When Gd<sub>3</sub>RuO<sub>7</sub> [Cmcm] is calculated with PBEsol+U (remark: has imaginary modes), the ε<sub>inf</sub> is 7.02, the refractive index (RI) is 2.65, the birefringence is 0.081, the sub-bandgap reflectance is 0.204, the electronic polarizability volume is 22.5 Å³ per formula unit and the highest polar LO phonon frequency is 708 cm^-1.
We ran HSE06 hybrid DFT on PdSiTe<sub>3</sub> [C2/m] and found that its ε<sub>inf</sub> is 10.2, its refractive index (RI) is 3.20, its birefringence is 0.867, its sub-bandgap reflectance is 0.274 and its electronic polarizability volume is 26.8 Å³ per formula unit.
When Ca<sub>3</sub>InN<sub>3</sub> [Cmcm] is calculated with r2SCAN meta-GGA, the ε<sub>inf</sub> is 7.35, the ionic part of the relative permittivity is 10.1, the refractive index (RI) is 2.71, the birefringence is 0.610, the sub-bandgap reflectance is 0.213 and the electronic polarizability volume is 19.4 Å³ per formula unit.
When BaFe2Se4 [I4/m] is calculated with r²SCAN and HSE06 (remark: has imaginary modes), the ε<sub>inf</sub> is 7.42, the refractive index (RI) is 2.72, the birefringence is 0.427, the sub-bandgap reflectance is 0.214, the electronic polarizability volume is 29.7 Å³ per formula unit and the highest polar LO phonon frequency is 300 cm^-1.
We ran HSE06 hybrid DFT on RhRuF<sub>6</sub> [R-3] and found that its ε<sub>inf</sub> is 3.91, its refractive index (RI) is 1.98, its birefringence is 0.085, its sub-bandgap reflectance is 0.108 and its electronic polarizability volume is 11.3 Å³ per formula unit.
When K<sub>2</sub>NiO<sub>2</sub> [I4/mmm] is calculated with HSE06 hybrid DFT, the ε<sub>inf</sub> is 2.78, the refractive index (RI) is 1.67, the birefringence is 0.179, the sub-bandgap reflectance is 0.063 and the electronic polarizability volume is 8.75 Å³ per formula unit.
When Ba<sub>2</sub>PdZrO<sub>6</sub> [Fm-3m] is calculated with r2SCAN meta-GGA, the ε<sub>inf</sub> is 6.43, the ionic part of the relative permittivity is 17.7, the refractive index (RI) is 2.54, the birefringence is 0.000, the sub-bandgap reflectance is 0.189 and the electronic polarizability volume is 21.1 Å³ per formula unit.
We ran HSE06 hybrid DFT on Ba(XeF2)5(AsF6)2 [Fmmm] and found that its ε<sub>inf</sub> is 2.22, its refractive index (RI) is 1.49, its birefringence is 0.128, its sub-bandgap reflectance is 0.039 and its electronic polarizability volume is 38.1 Å³ per formula unit.
We ran HSE06 hybrid DFT on AgAlSeS [I2<sub>1</sub>2<sub>1</sub>2<sub>1</sub>] and found that its ε<sub>inf</sub> is 5.43, its refractive index (RI) is 2.33, its birefringence is 0.069, its sub-bandgap reflectance is 0.160 and its electronic polarizability volume is 13.0 Å³ per formula unit.
We ran r2SCAN meta-GGA on CaZn2F6 [P-31m] and found that its ε<sub>inf</sub> is 2.23, its ionic part of the relative permittivity is 4.88, its refractive index (RI) is 1.49, its birefringence is 0.031, its sub-bandgap reflectance is 0.039 and its electronic polarizability volume is 8.07 Å³ per formula unit.
When Cs<sub>2</sub>HgSe<sub>2</sub> [Pbam] is calculated with r²SCAN and r²SCAN+rVV10, the ε<sub>inf</sub> is 3.91, the ionic part of the relative permittivity is 2.72, the refractive index (RI) is 1.98, the birefringence is 0.345, the sub-bandgap reflectance is 0.108 and the electronic polarizability volume is 23.5 Å³ per formula unit.
We ran HSE06 hybrid DFT on La<sub>5</sub>Pd<sub>2</sub>O<sub>12</sub> [C2/m] and found that its ε<sub>inf</sub> is 16.9, its refractive index (RI) is 4.11, its birefringence is 3.034, its sub-bandgap reflectance is 0.371 and its electronic polarizability volume is 58.5 Å³ per formula unit.
When NiFe<sub>5</sub>O<sub>8</sub> [C2/m] is calculated with r²SCAN+U and HSE06 (remark: has imaginary modes), the ε<sub>inf</sub> is 5.84, the refractive index (RI) is 2.42, the birefringence is 0.182, the sub-bandgap reflectance is 0.172, the electronic polarizability volume is 21.8 Å³ per formula unit and the highest polar LO phonon frequency is 699 cm^-1.
We ran r²SCAN and r²SCAN+rVV10 on Cs2NaSmCl6 [Fm-3m] (remark: has imaginary modes) and found that its ε<sub>inf</sub> is 2.69, its ionic part of the relative permittivity is 5.49, its refractive index (RI) is 1.64, its birefringence is 0.000, its sub-bandgap reflectance is 0.059 and its electronic polarizability volume is 26.7 Å³ per formula unit.
We ran r²SCAN+U and HSE06 on CoTi(PO4)2 [P-1] and found that its ε<sub>inf</sub> is 3.39, its ionic part of the relative permittivity is 6.46, its refractive index (RI) is 1.84, its birefringence is 0.042, its sub-bandgap reflectance is 0.088 and its electronic polarizability volume is 14.8 Å³ per formula unit.
When Ca<sub>3</sub>AsP [P2<sub>1</sub>/c] is calculated with r²SCAN and r²SCAN+rVV10, the ε<sub>inf</sub> is 7.70, the ionic part of the relative permittivity is 8.14, the refractive index (RI) is 2.77, the birefringence is 0.076, the sub-bandgap reflectance is 0.221 and the electronic polarizability volume is 21.7 Å³ per formula unit.
We ran r2SCAN meta-GGA on NaTa<sub>3</sub>O<sub>8</sub> [Ibam] and found that its ε<sub>inf</sub> is 5.18, its ionic part of the relative permittivity is 37.2, its refractive index (RI) is 2.28, its birefringence is 0.099, its sub-bandgap reflectance is 0.152 and its electronic polarizability volume is 18.4 Å³ per formula unit.
We ran HSE06 hybrid DFT on Ga<sub>2</sub>TiO<sub>5</sub> [C2/c] and found that its ε<sub>inf</sub> is 4.56, its refractive index (RI) is 2.14, its birefringence is 0.122, its sub-bandgap reflectance is 0.131 and its electronic polarizability volume is 10.5 Å³ per formula unit.
When NaLaFeWO6 [P21] is calculated with HSE06 hybrid DFT, the ε<sub>inf</sub> is 4.50, the refractive index (RI) is 2.12, the birefringence is 0.111, the sub-bandgap reflectance is 0.129 and the electronic polarizability volume is 15.8 Å³ per formula unit.
When triclinic CaGe<sub>2</sub>O<sub>5</sub> is calculated with HSE06 hybrid DFT, the ε<sub>inf</sub> is 3.40, the refractive index (RI) is 1.84, the birefringence is 0.055, the sub-bandgap reflectance is 0.088 and the electronic polarizability volume is 9.63 Å³ per formula unit.
When ScPS<sub>4</sub> [P-1] is calculated with HSE06 hybrid DFT, the ε<sub>inf</sub> is 5.16, the refractive index (RI) is 2.27, the birefringence is 0.411, the sub-bandgap reflectance is 0.151 and the electronic polarizability volume is 18.3 Å³ per formula unit.
We ran r2SCAN meta-GGA on Sn<sub>3</sub>PS<sub>4</sub>F<sub>3</sub> [R3] and found that its ε<sub>inf</sub> is 4.35, its ionic part of the relative permittivity is 8.64, its refractive index (RI) is 2.09, its birefringence is 0.170, its sub-bandgap reflectance is 0.124 and its electronic polarizability volume is 35.9 Å³ per formula unit.
We ran HSE06 hybrid DFT on sodalite-type Li<sub>4</sub>Be<sub>3</sub>(PO<sub>4</sub>)<sub>3</sub>Br and found that its ε<sub>inf</sub> is 2.44, its refractive index (RI) is 1.56, its birefringence is 0.000, its sub-bandgap reflectance is 0.048 and its electronic polarizability volume is 20.3 Å³ per formula unit.
When BaCuP<sub>2</sub>O<sub>7</sub> [P-1] is calculated with r²SCAN and HSE06, the ε<sub>inf</sub> is 2.87, the ionic part of the relative permittivity is 5.41, the refractive index (RI) is 1.69, the birefringence is 0.112, the sub-bandgap reflectance is 0.066 and the electronic polarizability volume is 13.1 Å³ per formula unit.
We ran r2SCAN meta-GGA on Li<sub>5</sub>BiO<sub>5</sub> [C2/m] and found that its ε<sub>inf</sub> is 3.56, its ionic part of the relative permittivity is 13.9, its refractive index (RI) is 1.89, its birefringence is 0.091, its sub-bandgap reflectance is 0.094 and its electronic polarizability volume is 12.7 Å³ per formula unit.
We ran r²SCAN+U and HSE06 on Ba2SnVO6 [I4/mmm] and found that its ε<sub>inf</sub> is 4.77, its ionic part of the relative permittivity is 23.0, its refractive index (RI) is 2.18, its birefringence is 0.085, its sub-bandgap reflectance is 0.138 and its electronic polarizability volume is 17.6 Å³ per formula unit.
When RbPaF<sub>6</sub> [Cmme] is calculated with r²SCAN and r²SCAN+rVV10 (remark: has imaginary modes), the ε<sub>inf</sub> is 2.17, the refractive index (RI) is 1.47, the birefringence is 0.139, the sub-bandgap reflectance is 0.036, the electronic polarizability volume is 9.85 Å³ per formula unit and the highest polar LO phonon frequency is 580 cm^-1.
When K<sub>2</sub>CrO<sub>4</sub> [Pnma] is calculated with HSE06 hybrid DFT, the ε<sub>inf</sub> is 2.64, the refractive index (RI) is 1.62, the birefringence is 0.018, the sub-bandgap reflectance is 0.057 and the electronic polarizability volume is 9.75 Å³ per formula unit. Measurements on it find a refractive index of 1.74 (orthorhombic, at 589 nm, 298 K, anisotropic crystal).
When K<sub>2</sub>AgAs [Cmcm] is calculated with r²SCAN and r²SCAN+rVV10, the ε<sub>inf</sub> is 6.26, the ionic part of the relative permittivity is 4.00, the refractive index (RI) is 2.50, the birefringence is 0.571, the sub-bandgap reflectance is 0.184 and the electronic polarizability volume is 17.6 Å³ per formula unit.
We ran r²SCAN and HSE06 on brannerite-type CuV<sub>2</sub>O<sub>6</sub> [C2/m] and found that its ε<sub>inf</sub> is 5.13, its ionic part of the relative permittivity is 8.99, its refractive index (RI) is 2.26, its birefringence is 0.190, its sub-bandgap reflectance is 0.150 and its electronic polarizability volume is 13.7 Å³ per formula unit.
We ran r²SCAN and r²SCAN+rVV10 on BaAu<sub>2</sub>SnSeS<sub>3</sub> [P1] and found that its ε<sub>inf</sub> is 6.58, its ionic part of the relative permittivity is 5.46, its refractive index (RI) is 2.56, its birefringence is 0.346, its sub-bandgap reflectance is 0.193 and its electronic polarizability volume is 33.1 Å³ per formula unit.
When La<sub>2</sub>NiSnO<sub>6</sub> [P2<sub>1</sub>/c] is calculated with HSE06 hybrid DFT, the ε<sub>inf</sub> is 4.33, the refractive index (RI) is 2.08, the birefringence is 0.028, the sub-bandgap reflectance is 0.123 and the electronic polarizability volume is 16.3 Å³ per formula unit.